At the DFT (PBE) level, NbNaS₂ (space group #194) ((101̄0) biaxial strain, ε_∥ = -3.6%, ε_⊥ = 0) (remark: without LO-TO splitting) shows a maximum zone-center phonon frequency (no LO-TO splitting) of 432 1/cm.